DFT results

crystal; symmetry; functional; net magnetic moment [μB/atom]
Ge3 Mg3 O12 V2; R3, no. 146; r2SCAN+U; 0.00
Ta2NiRh2Ir3; P-4m2; r²SCAN; 0.00